First-principles data

We ran PBE0-D3(BJ) on r2SCAN+rVV10 geometries on the reaction Si-O + H2O → Si-OH + H-O of one molecule with one Si-O bond in B- and P-doped silica glass with B:P:Si = 3:2:14 (simulated as Si28B6P4O75) (at one 1.61 Å bond picked as typical, with the attacked Si bonded to 4 O, and the leaving O to 2 Si at an angle of 144° to the bond) (remark: barely checked against measurements; the glass is a bond-switching model; other bonds change too; probably about 0.2 eV too low, to judge by coupled cluster on molecules; includes the molecule's move from another atom, where it may react more easily) and found that its ΔE‡ relative to the molecule's lowest minimum beside the bond is 2.19 eV. When the reaction thiophene → C4H3S* + H* (by C-H scission) on bare W(110) (1.13 nm² cell) is calculated with rev-vdW-DF2//r2SCAN+rVV10 (remark: r2SCAN+rVV10 missed its lab check on barriers), the surface reaction barrier starting from the adsorbed state is 0.80 eV and the ΔE‡ relative to the separated reactants is -1.93 eV.